compound & case & theory & remark & result \\
\hline
reaction in which H2O2 in water oxidizes the silicon–germanium bond of the SiGe model cluster SiH2(GeH3)-GeH3 & 4 further explicit waters, etchant at 1 mol/L, one-step oxidation & ωB97M-V/C-PCM//B3LYP-D4 & this method missed its lab check; ωB97M-V's barriers for Ge and SiGe are far above those from measured etch rates & largest free energy barrier at 25 °C measured from the reactants or any preceding minimum 141.8 kJ/mol; log10 of the Eyring rate constant per bond (s⁻¹) at 25 °C and 1 M etchant -12.0 \\
wet hydrolysis step breaking the Si–C bond of SiF3–CH2OH, a low-k film cluster model with or without prior plasma exposure & 3 further explicit waters, in pure water, an alternative to the lowest path found, associative path & DLPNO-CCSD(T)/CBS//B3LYP-D4 plus ωB97M-V/SMD solvation & this method missed its lab check & largest free energy barrier at 25 °C measured from the reactants or any preceding minimum 148.6 kJ/mol \\